Simulation summary

crystal  symmetry  system  theory  density of states N(E) averaged over approximately E$_F$ ± 0.4 eV [states/eV per atom]
ordered Ta$_{0.25}$Nb$_{0.75}$Mo  Pmmm, no. 47  neutral Mo vacancy (VMo) (next to 4 Nb and 4 Ta), 32-atom cell  SG4  0.813